Relaxed structures from a DFT study of these cases:
- C on Ga's site with added H near the interface of SiO2 on the polar faces of GaN
- C on Ga's site near the interface of SiO2 on the polar faces of GaN

They can include metastable forms and reference structures, such as a clean host or a free molecule. Learned potentials proposed many of the starting structures, and made any amorphous part.

A periodic cell (CGa78H7N75O73Si33, charge +1, net moment 1 μB), relaxed in r2SCAN:
267
Lattice="11.4786 0 0 -0.4415 11.4701 0 0.483 -0.349 25.1699" pbc="T T T"
N 2.319 8.862 0.448
N 8.471 7.217 0.517
N 4.603 11.133 0.616
N 9.392 4.2 0.712
N 3.236 5.75 0.734
N 0.136 6.496 0.728
N 5.422 8.029 0.701
N 6.257 4.898 0.757
N 10.729 9.582 0.828
N 1.906 0.479 0.858
N 10.328 1.21 0.912
N 7.204 1.947 0.913
N 1.028 3.487 0.862
N 7.732 10.378 0.857
N 4.124 2.737 0.989
Ga 10.27 7.752 1.246
Ga 4.085 9.366 1.222
Ga 8.022 5.447 1.269
Ga 1.896 7.08 1.276
Ga 7.213 8.568 1.321
Ga 1.049 10.105 1.321
Ga 6.764 0.134 1.391
Ga 3.733 0.897 1.367
Ga 8.988 2.448 1.439
Ga 11.135 4.755 1.363
Ga 5.01 6.22 1.38
Ga 0.58 1.721 1.502
Ga 5.891 3.21 1.544
Ga 2.779 4.015 1.455
Ga 9.474 10.909 1.487
N 10.274 7.79 3.239
N 4.108 9.329 3.236
N 11.157 4.734 3.327
N 8.063 5.507 3.268
N 4.999 6.277 3.329
N 1.918 7.058 3.273
N 7.212 8.557 3.282
N 1.048 10.079 3.294
N 6.756 0.141 3.361
N 3.699 0.898 3.358
N 0.604 1.693 3.428
N 8.96 2.45 3.398
N 2.785 3.996 3.396
N 9.445 10.864 3.414
N 5.877 3.218 3.466
Ga 0.135 6.532 3.898
Ga 8.532 7.272 3.915
Ga 5.438 8.069 3.912
Ga 2.371 8.825 3.948
Ga 10.764 9.553 3.938
Ga 7.661 10.346 3.948
Ga 1.927 0.389 3.973
Ga 10.307 1.19 4.02
Ga 7.199 1.921 4.018
Ga 4.096 2.688 4.02
Ga 1.013 3.489 4.002
Ga 9.384 4.254 3.962
Ga 6.319 5.026 4.004
Ga 3.238 5.787 3.971
Ga 4.557 11.079 3.981
N 1.915 0.384 5.934
N 1.014 3.475 5.939
N 9.372 4.256 5.919
N 3.265 5.779 5.941
N 0.144 6.519 5.876
N 8.545 7.279 5.876
N 5.484 8.072 5.902
N 2.39 8.823 5.937
N 10.778 9.565 5.898
N 7.672 10.368 5.903
N 10.309 1.189 5.972
N 7.171 1.938 5.963
N 4.089 2.685 5.979
N 6.289 5.047 5.979
N 4.559 11.053 5.978
Ga 8.947 2.462 6.535
Ga 11.152 4.732 6.53
Ga 1.907 7.03 6.513
Ga 10.301 7.797 6.521
Ga 7.264 8.582 6.494
Ga 9.454 10.843 6.527
Ga 6.772 0.141 6.562
Ga 3.671 0.876 6.576
Ga 0.618 1.682 6.57
Ga 5.858 3.245 6.57
Ga 2.767 3.996 6.563
Ga 8.064 5.528 6.585
Ga 4.997 6.351 6.617
Ga 4.161 9.258 6.614
Ga 1.042 10.084 6.58
N 1.897 7.007 8.442
N 7.417 8.644 8.432
N 6.767 0.147 8.525
N 3.69 0.821 8.535
N 0.64 1.664 8.533
N 8.913 2.455 8.466
N 5.824 3.312 8.524
N 2.732 3.992 8.507
N 11.125 4.696 8.48
N 10.297 7.8 8.478
N 9.494 10.843 8.48
N 8.014 5.533 8.555
N 1.05 10.078 8.563
N 4.931 6.558 8.706
N 4.229 9.014 8.719
H 6.471 8.381 8.77
Ga 10.292 1.197 9.015
Ga 0.136 6.495 9.008
Ga 7.146 1.987 9.129
Ga 4.058 2.697 9.076
Ga 9.35 4.219 9.132
Ga 7.737 10.417 9.132
Ga 0.972 3.452 9.198
Ga 3.147 5.752 9.212
Ga 8.565 7.28 9.171
Ga 2.279 8.727 9.182
Ga 10.762 9.544 9.206
Ga 4.602 11.049 9.17
Ga 1.927 0.381 9.254
Ga 6.248 5.082 9.28
C 4.985 7.881 9.35
N 5.306 7.972 10.798
N 10.214 1.182 10.89
N 0.184 6.506 10.872
N 3.961 2.731 10.953
N 7.095 1.963 11.071
N 9.317 4.201 11.072
N 3.147 5.723 11.12
N 8.476 7.258 11.142
N 2.299 8.766 11.122
N 7.719 10.386 11.072
N 4.521 11.112 11.135
N 0.865 3.414 11.22
N 10.758 9.476 11.25
N 1.916 0.39 11.304
N 6.178 4.96 11.262
Ga 4.055 9.311 11.424
Ga 11.069 4.828 11.612
Ga 6.785 0.169 11.695
Ga 0.412 1.557 11.727
Ga 8.898 2.406 11.668
Ga 5.687 3.11 11.735
Ga 10.318 7.585 11.683
Ga 7.241 8.622 11.721
Ga 9.523 10.908 11.673
Ga 3.733 1.027 11.776
Ga 2.677 3.951 11.812
Ga 7.984 5.445 11.778
Ga 1.833 6.968 11.831
Ga 4.838 6.234 11.899
Ga 1.05 10.03 11.953
O 10.575 6.047 13.045
O 10.971 0.323 13.171
O 4.847 2.028 13.208
H 2.718 3.864 13.331
H 1.617 6.897 13.335
O 6.643 -0.069 13.442
O 8.906 1.935 13.417
O 7.155 8.919 13.519
O 8.137 5.306 13.562
O 4.769 6.494 13.701
O 1.417 9.759 13.69
Si 9.802 0.876 14.236
Si 9.566 5.561 14.243
Si 7.008 10.338 14.33
O 8.503 11.002 14.63
Si 4.937 2.404 14.819
O 6.023 3.632 14.855
O 10.112 4.205 14.904
O 3.101 8.064 14.931
O 3.532 10.632 14.939
Si 2.355 9.498 14.961
Si 3.916 6.679 15.081
O 2.849 5.444 15.238
O 3.485 2.873 15.348
O 9.612 6.8 15.28
O 10.533 1.638 15.46
O 0.955 3.478 15.62
O 5.428 1.181 15.739
O 6.081 10.213 15.661
Si 10.867 3.175 15.898
Si 2.465 4.009 15.896
O 7.365 5.818 16.028
Si 4.724 11.06 15.965
Si 6.755 4.296 16.153
O 1.526 9.604 16.327
Si 8.507 6.928 16.445
O 4.792 6.764 16.48
O 8.174 8.509 16.633
O 7.879 3.267 16.676
O 10.482 9.869 16.841
O 5.597 4.426 17.285
O 10.33 3.352 17.431
O 2.547 4.152 17.478
Si 0.468 9.597 17.52
Si 9.002 9.642 17.473
O 4.231 10.776 17.474
O 8.078 10.96 17.648
Si 5.251 5.927 17.822
O 9.105 6.47 17.872
Si 8.803 3.191 18.019
O 0.505 8.161 18.291
O 0.872 10.793 18.553
O 6.581 6.42 18.66
O 8.573 1.806 18.796
Si 2.718 4.871 18.897
O 4.029 5.833 18.866
Si 4.863 -0.191 19.006
Si 7.992 0.31 18.965
O 9.364 9.2 18.997
O 6.401 0.281 19.122
O 8.331 4.349 19.06
Si 8.112 5.959 19.054
O 1.434 5.798 19.222
O 3.962 1.137 19.258
Si 0.968 7.303 19.593
O 2.913 3.646 19.912
O 4.021 10.038 19.995
Si 1.176 -0.138 20.084
O 2.243 8.054 20.239
O 1.628 1.405 20.292
Si 3.116 2.091 20.273
O 8.13 11.08 20.313
Si 9.41 10.101 20.355
O 8.572 6.601 20.455
O 10.68 11.086 20.518
O 11.203 7.151 20.642
Si 2.864 9.377 20.936
O 1.685 10.477 21.068
Si 9.74 7.361 21.288
O 9.423 8.943 21.468
O 3.961 2.189 21.649
O 5.349 0.042 22.332
O 3.255 8.926 22.457
Si 4.837 1.488 22.794
O 9.654 6.755 22.816
O 5.734 8.971 23.424
O 4.931 4.477 23.519
O 1.135 7.658 23.52
O 6.059 2.244 23.562
O 9.788 2.237 23.628
O 8.375 4.427 23.65
O 11.072 4.604 23.552
O 2.339 5.042 23.578
O 1.135 1.195 23.741
O 6.978 6.569 23.664
O 7.798 -0.236 23.814
O 4.281 6.919 23.816
Si 2.311 8.706 23.776
Ga 5.61 10.715 23.777
O 9.924 10.658 23.835
Ga 0.778 5.908 23.93
Si 8.535 7.053 23.943
O 8.326 8.641 23.852
O 1.674 10.208 23.884
O 3.713 1.058 23.955
Ga 6.615 4.005 23.967
Ga 10.869 0.901 24.1
Si 9.804 3.778 24.053
Si 3.788 5.388 24.102
Si 5.743 7.567 24.096
Si 8.456 10.179 24.25
Si 2.333 0.29 24.263
H 1.529 3.088 25.008
H 11.163 9.353 24.981
H 7.652 1.569 25.056
H 4.682 2.408 25.142

A periodic cell (CGa78H7N75O73Si33, charge +3, net moment 1 μB), relaxed in r2SCAN:
267
Lattice="11.4786 0 0 -0.4415 11.4701 0 0.483 -0.349 25.1699" pbc="T T T"
N 2.303 8.852 0.406
N 8.479 7.223 0.518
N 4.597 11.132 0.583
N 9.393 4.202 0.708
N 3.24 5.737 0.715
N 0.132 6.481 0.7
N 5.412 8.033 0.667
N 1.875 0.456 0.843
N 1.016 3.469 0.85
N 6.287 4.957 0.771
N 10.706 9.569 0.832
N 7.722 10.375 0.839
N 10.309 1.194 0.901
N 7.199 1.957 0.873
N 4.114 2.737 0.911
Ga 1.883 7.071 1.244
Ga 10.277 7.743 1.25
Ga 4.061 9.372 1.183
Ga 3.709 0.898 1.315
Ga 8.063 5.465 1.31
Ga 7.211 8.573 1.306
Ga 1.025 10.087 1.315
Ga 6.761 0.141 1.363
Ga 8.984 2.446 1.434
Ga 2.764 3.996 1.433
Ga 11.14 4.747 1.365
Ga 4.992 6.242 1.387
Ga 0.556 1.708 1.496
Ga 5.882 3.221 1.471
Ga 9.455 10.9 1.493
N 1.897 7.057 3.24
N 10.254 7.788 3.246
N 4.08 9.343 3.189
N 6.75 0.147 3.333
N 3.675 0.913 3.307
N 11.152 4.735 3.325
N 8.068 5.515 3.281
N 4.98 6.272 3.313
N 7.196 8.557 3.262
N 1.019 10.081 3.28
N 0.58 1.689 3.42
N 8.952 2.454 3.389
N 5.865 3.219 3.4
N 2.769 3.988 3.365
N 9.416 10.859 3.422
Ga 5.41 8.079 3.837
Ga 3.205 5.781 3.931
Ga 0.116 6.534 3.901
Ga 8.511 7.284 3.928
Ga 2.342 8.827 3.905
Ga 10.742 9.554 3.946
Ga 7.633 10.342 3.949
Ga 4.54 11.107 3.923
Ga 1.911 0.392 3.955
Ga 10.287 1.184 4.026
Ga 7.186 1.931 3.993
Ga 4.089 2.694 3.989
Ga 1.001 3.482 3.997
Ga 9.385 4.249 3.969
Ga 6.316 5.011 3.963
N 5.418 8.073 5.801
N 1.897 0.39 5.915
N 7.162 1.947 5.939
N 1.001 3.475 5.934
N 9.366 4.261 5.92
N 6.292 5.033 5.932
N 3.226 5.781 5.899
N 0.11 6.538 5.881
N 8.485 7.298 5.912
N 2.351 8.835 5.892
N 10.747 9.568 5.907
N 7.622 10.338 5.932
N 4.546 11.1 5.915
N 10.28 1.172 5.979
N 4.079 2.702 5.95
Ga 8.935 2.466 6.538
Ga 11.146 4.739 6.532
Ga 4.979 6.322 6.459
Ga 1.884 7.045 6.492
Ga 10.256 7.809 6.542
Ga 7.151 8.562 6.464
Ga 4.12 9.316 6.45
Ga 9.413 10.827 6.546
Ga 6.751 0.164 6.553
Ga 3.648 0.901 6.554
Ga 0.596 1.681 6.567
Ga 5.847 3.243 6.56
Ga 2.754 4.002 6.557
Ga 8.053 5.519 6.589
Ga 1.016 10.095 6.572
N 1.895 7.044 8.418
N 6.764 0.183 8.511
N 3.679 0.849 8.51
N 0.618 1.666 8.528
N 8.915 2.465 8.466
N 5.827 3.331 8.513
N 2.762 4.06 8.502
N 11.138 4.72 8.475
N 10.169 7.814 8.5
N 9.387 10.771 8.501
N 8.023 5.52 8.552
N 5.083 6.706 8.557
C 5.428 8.07 8.633
N 6.784 8.465 8.565
N 4.412 9.055 8.552
N 1.064 10.066 8.552
Ga 10.257 1.169 9.017
Ga 0.107 6.529 9.006
Ga 7.156 2.007 9.143
Ga 4.059 2.73 9.075
Ga 9.375 4.225 9.14
Ga 2.373 8.741 9.144
Ga 4.608 11.102 9.149
Ga 1.922 0.39 9.242
Ga 0.985 3.475 9.198
Ga 3.207 5.852 9.192
Ga 8.414 7.277 9.222
Ga 10.745 9.536 9.22
Ga 7.6 10.361 9.183
Ga 6.277 5.088 9.274
N 10.226 1.188 10.888
N 3.981 2.758 10.95
N 0.222 6.538 10.863
N 7.117 1.967 11.084
N 9.348 4.226 11.072
N 3.257 5.788 11.094
N 2.409 8.799 11.054
N 7.723 10.353 11.105
N 4.543 11.133 11.098
N 0.896 3.441 11.216
N 8.471 7.296 11.171
N 10.788 9.489 11.245
N 1.931 0.409 11.286
N 6.197 4.989 11.259
Ga 11.101 4.859 11.625
Ga 4.105 9.369 11.614
Ga 6.803 0.171 11.726
Ga 0.426 1.573 11.721
Ga 8.923 2.431 11.672
Ga 5.71 3.121 11.742
Ga 10.339 7.599 11.69
Ga 9.538 10.917 11.689
Ga 3.75 1.051 11.761
Ga 2.713 4.002 11.794
Ga 8.01 5.462 11.792
Ga 1.896 7.01 11.781
Ga 1.096 10.035 11.898
Ga 7.344 8.656 12.003
Ga 4.881 6.188 12.11
N 5.433 8.119 12.083
O 10.6 6.091 13.047
H 5.405 8.167 13.113
O 10.948 0.336 13.185
O 4.884 2.024 13.201
H 2.767 4.016 13.317
H 1.714 6.913 13.289
O 8.933 2.007 13.424
O 6.219 11.23 13.439
O 8.169 5.349 13.57
O 1.557 9.711 13.601
O 7.626 8.992 13.766
O 4.795 6.144 13.928
Si 9.83 0.97 14.273
Si 9.597 5.604 14.265
Si 7.133 10.379 14.465
Si 4.961 2.42 14.822
O 8.496 11.209 14.825
O 6.09 3.599 14.87
O 10.157 4.257 14.926
O 3.254 8.05 14.851
Si 2.422 9.444 14.927
O 3.56 10.612 14.952
Si 3.919 6.612 15.21
O 3.515 2.946 15.309
O 9.629 6.828 15.312
O 2.737 5.51 15.424
O 10.609 1.712 15.462
O 5.416 1.178 15.735
O 0.984 3.505 15.7
O 6.11 10.225 15.721
Si 10.896 3.234 15.944
Si 2.486 4.01 15.977
O 7.377 5.815 16.044
Si 4.738 11.059 15.983
Si 6.782 4.288 16.177
O 1.512 9.476 16.244
Si 8.513 6.922 16.473
O 4.772 6.778 16.608
O 7.907 3.269 16.718
O 8.145 8.491 16.676
O 10.471 9.811 16.833
O 5.614 4.42 17.298
O 10.349 3.38 17.473
Si 0.47 9.517 17.459
Si 8.998 9.614 17.494
O 4.218 10.778 17.485
O 2.647 4.042 17.561
O 8.097 10.945 17.684
Si 5.278 5.899 17.901
O 9.117 6.45 17.897
Si 8.828 3.185 18.062
O 0.508 8.098 18.255
O 0.9 10.706 18.488
O 6.609 6.39 18.727
O 8.608 1.791 18.828
Si 2.744 4.846 18.944
Si 4.866 -0.162 19.001
Si 7.999 0.306 18.985
O 4.074 5.776 18.965
O 9.349 9.148 19.013
O 6.402 0.31 19.119
O 8.358 4.33 19.118
Si 8.145 5.937 19.093
O 3.956 1.168 19.236
O 1.466 5.793 19.215
Si 0.988 7.292 19.575
Si 1.141 -0.172 19.985
O 2.869 3.652 20.007
O 4.029 10.091 20.031
O 1.52 1.397 20.093
Si 2.996 2.067 20.188
O 2.243 8.085 20.227
Si 9.387 10.071 20.35
O 8.104 11.046 20.337
O 8.61 6.574 20.502
O 10.662 11.052 20.452
O 11.24 7.151 20.647
Si 2.842 9.415 20.918
O 1.675 10.534 21.033
Si 9.782 7.362 21.292
O 9.437 8.934 21.49
O 3.675 2.026 21.66
O 5.488 0.087 22.285
O 3.219 8.998 22.47
Si 4.656 1.381 22.698
O 9.728 6.78 22.847
O 5.866 2.288 23.369
O 5.697 8.946 23.369
O 11.138 4.517 23.537
O 1.16 7.579 23.464
O 4.981 4.337 23.579
O 8.471 4.487 23.592
O 2.372 4.954 23.564
O 1.107 1.193 23.734
O 9.735 2.214 23.656
O 7 6.515 23.669
O 4.359 6.8 23.73
Si 2.248 8.701 23.749
O 7.779 -0.246 23.808
O 8.251 8.619 23.844
O 9.907 10.631 23.817
Ga 5.601 10.684 23.777
O 3.697 0.84 23.92
Ga 0.806 5.848 23.9
Si 8.592 7.055 23.948
O 1.503 10.149 23.886
Ga 6.731 4.473 23.996
Ga 10.839 0.879 24.086
Si 9.843 3.755 24.054
Si 3.804 5.314 24.099
Si 5.743 7.561 24.073
Si 8.44 10.164 24.233
Si 2.246 0.219 24.254
H 7.707 1.577 25.017
H 1.5 3.069 24.995
H 11.137 9.348 24.985
H 4.664 2.431 25.065

A periodic cell (CGa78H7N75O73Si33, charge +3, net moment 1 μB), relaxed in r2SCAN:
267
Lattice="11.4786 0 0 -0.4415 11.4701 0 0.483 -0.349 25.1699" pbc="T T T"
N 2.286 8.856 0.423
N 8.455 7.201 0.504
N 4.586 11.13 0.589
N 9.374 4.186 0.701
N 6.241 4.886 0.745
N 3.209 5.741 0.71
N 0.105 6.485 0.699
N 5.403 8.017 0.69
N 1.874 0.47 0.841
N 0.999 3.476 0.842
N 10.695 9.567 0.817
N 7.718 10.367 0.844
N 10.307 1.197 0.898
N 7.189 1.939 0.893
N 4.099 2.739 0.96
Ga 4.05 9.369 1.14
Ga 8.007 5.432 1.235
Ga 1.863 7.069 1.22
Ga 10.248 7.739 1.22
Ga 6.751 0.126 1.341
Ga 3.702 0.899 1.302
Ga 11.113 4.746 1.337
Ga 4.984 6.195 1.329
Ga 7.21 8.559 1.264
Ga 1.012 10.103 1.281
Ga 8.972 2.436 1.417
Ga 2.747 4.004 1.415
Ga 0.552 1.712 1.481
Ga 5.869 3.191 1.508
Ga 9.454 10.903 1.471
N 1.878 7.048 3.236
N 10.242 7.784 3.236
N 4.06 9.344 3.207
N 6.742 0.137 3.333
N 3.659 0.908 3.317
N 11.135 4.727 3.314
N 8.049 5.496 3.252
N 4.97 6.264 3.318
N 7.191 8.55 3.269
N 0.999 10.083 3.267
N 0.571 1.686 3.417
N 8.94 2.44 3.388
N 5.853 3.2 3.439
N 2.753 3.986 3.366
N 9.41 10.855 3.413
Ga 5.398 8.076 3.69
Ga 1.896 0.387 3.943
Ga 9.369 4.238 3.945
Ga 6.314 4.996 3.945
Ga 3.184 5.775 3.909
Ga 0.099 6.521 3.879
Ga 8.509 7.252 3.885
Ga 2.303 8.817 3.865
Ga 10.727 9.547 3.927
Ga 7.63 10.345 3.918
Ga 4.532 11.118 3.896
Ga 10.281 1.18 4.01
Ga 7.182 1.915 3.994
Ga 4.067 2.689 3.985
Ga 0.985 3.478 3.983
N 1.886 0.376 5.917
N 7.159 1.92 5.947
N 0.988 3.461 5.929
N 9.357 4.242 5.911
N 6.299 5.002 5.93
N 3.202 5.762 5.893
N 0.107 6.515 5.873
N 8.513 7.251 5.889
N 5.41 8.048 5.875
N 2.288 8.814 5.87
N 10.725 9.553 5.901
N 7.623 10.341 5.921
N 4.539 11.117 5.908
N 10.276 1.162 5.974
N 4.066 2.697 5.956
Ga 7.302 8.567 6.429
Ga 3.974 9.406 6.392
Ga 8.931 2.451 6.536
Ga 11.134 4.721 6.527
Ga 4.949 6.206 6.458
Ga 1.866 7.021 6.496
Ga 10.276 7.787 6.539
Ga 9.417 10.83 6.547
Ga 6.747 0.149 6.568
Ga 3.625 0.911 6.56
Ga 0.585 1.672 6.564
Ga 5.843 3.21 6.558
Ga 2.731 3.98 6.559
Ga 8.054 5.487 6.595
Ga 0.974 10.095 6.579
H 5.423 8.251 6.882
N 1.89 7.033 8.42
N 6.758 0.158 8.522
N 3.675 0.831 8.514
N 0.613 1.651 8.528
N 8.911 2.448 8.466
N 5.824 3.309 8.512
N 2.755 4.044 8.504
N 11.133 4.704 8.473
N 10.165 7.798 8.498
N 9.38 10.754 8.503
N 8.021 5.502 8.555
N 5.076 6.679 8.568
N 6.786 8.445 8.57
N 4.403 9.036 8.557
N 1.058 10.05 8.558
C 5.422 8.046 8.662
Ga 10.253 1.154 9.022
Ga 0.101 6.511 9.01
Ga 7.154 1.987 9.149
Ga 4.055 2.715 9.08
Ga 9.374 4.205 9.144
Ga 0.978 3.458 9.204
Ga 3.193 5.833 9.201
Ga 8.417 7.254 9.237
Ga 2.363 8.725 9.166
Ga 10.739 9.52 9.231
Ga 7.599 10.344 9.205
Ga 4.601 11.085 9.169
Ga 1.915 0.378 9.251
Ga 6.279 5.06 9.282
N 10.223 1.171 10.891
N 0.224 6.523 10.865
N 3.98 2.742 10.953
N 7.117 1.947 11.088
N 9.349 4.207 11.075
N 3.249 5.772 11.099
N 2.404 8.79 11.078
N 7.722 10.331 11.124
N 4.538 11.118 11.119
N 0.895 3.426 11.222
N 8.478 7.277 11.18
N 1.929 0.4 11.287
N 6.201 4.963 11.261
N 10.787 9.475 11.255
Ga 11.1 4.844 11.63
Ga 6.803 0.155 11.742
Ga 0.421 1.558 11.732
Ga 8.922 2.413 11.678
Ga 10.342 7.582 11.699
Ga 4.101 9.357 11.655
Ga 9.536 10.902 11.699
Ga 3.747 1.04 11.774
Ga 5.71 3.103 11.75
Ga 2.714 3.986 11.798
Ga 8.013 5.444 11.797
Ga 1.893 6.995 11.794
N 5.467 8.059 11.788
Ga 1.092 10.032 11.916
Ga 7.324 8.623 12.022
Ga 4.893 6.197 12.071
O 10.6 6.08 13.044
O 10.96 0.332 13.184
O 4.895 2.023 13.207
H 2.787 4.001 13.32
H 1.705 6.918 13.302
O 8.927 1.981 13.426
O 6.207 11.206 13.45
O 8.171 5.332 13.573
O 1.569 9.762 13.621
O 7.573 8.948 13.783
O 4.824 6.302 13.883
Si 9.835 0.953 14.277
Si 9.597 5.598 14.267
Si 7.118 10.356 14.481
Si 4.973 2.43 14.828
O 8.509 11.169 14.795
O 6.072 3.642 14.859
O 10.164 4.249 14.914
O 3.192 8.075 14.895
Si 2.423 9.5 14.96
O 3.589 10.639 14.961
Si 3.933 6.673 15.206
O 3.515 2.921 15.312
O 9.637 6.835 15.296
O 2.819 5.491 15.365
O 10.619 1.709 15.454
O 5.461 1.201 15.737
O 0.995 3.529 15.685
O 6.122 10.24 15.756
Si 10.909 3.235 15.938
Si 2.507 4.016 15.967
O 7.381 5.851 16.029
Si 4.755 11.088 16.009
Si 6.784 4.325 16.167
O 1.532 9.582 16.282
Si 8.526 6.952 16.463
O 4.786 6.816 16.597
O 7.908 3.302 16.7
O 8.194 8.529 16.669
O 10.506 9.875 16.855
O 5.614 4.454 17.285
O 10.351 3.384 17.46
O 2.657 4.076 17.546
Si 0.499 9.599 17.509
Si 9.035 9.651 17.508
O 4.22 10.831 17.503
O 8.12 10.972 17.69
Si 5.278 5.93 17.897
O 9.126 6.47 17.882
Si 8.825 3.207 18.049
O 0.542 8.167 18.284
O 0.917 10.795 18.535
O 6.615 6.421 18.708
O 8.598 1.819 18.819
Si 2.748 4.858 18.945
Si 4.885 -0.159 19.041
Si 8.021 0.322 18.998
O 4.071 5.801 18.952
O 9.394 9.191 19.025
O 6.429 0.291 19.142
O 8.36 4.357 19.1
Si 8.149 5.965 19.08
O 1.458 5.803 19.186
O 3.997 1.172 19.314
Si 1.002 7.304 19.58
O 2.881 3.665 20.002
O 4.044 10.052 20.009
Si 1.196 -0.139 20.066
O 2.282 8.045 20.235
O 1.634 1.402 20.294
Si 3.108 2.105 20.309
O 8.151 11.081 20.347
Si 9.434 10.105 20.372
O 8.613 6.615 20.476
O 10.702 11.095 20.505
O 11.248 7.154 20.647
Si 2.879 9.38 20.924
O 1.693 10.47 21.06
Si 9.787 7.373 21.291
O 9.47 8.952 21.497
O 3.924 2.205 21.705
O 5.36 0.056 22.296
O 3.248 8.943 22.464
Si 4.827 1.479 22.799
O 9.691 6.754 22.826
O 5.73 8.961 23.416
O 4.919 4.463 23.507
O 11.069 4.558 23.542
O 1.107 7.645 23.499
O 6.041 2.228 23.593
O 9.74 2.213 23.634
O 8.365 4.434 23.648
O 2.317 5.036 23.558
O 6.973 6.553 23.647
O 1.12 1.207 23.73
Si 2.269 8.707 23.742
Ga 5.609 10.709 23.724
O 7.793 -0.244 23.812
O 4.274 6.906 23.798
O 9.923 10.64 23.832
Ga 6.605 3.995 23.934
Ga 0.746 5.895 23.881
Si 8.535 7.031 23.916
O 8.31 8.621 23.854
O 1.606 10.195 23.878
O 3.715 0.994 23.961
Si 9.787 3.757 24.035
Ga 10.853 0.891 24.069
Si 3.769 5.378 24.066
Si 5.735 7.55 24.065
Si 2.302 0.276 24.238
Si 8.451 10.163 24.227
H 7.643 1.568 25.035
H 1.491 3.072 24.987
H 11.12 9.343 24.969
H 4.675 2.424 25.113
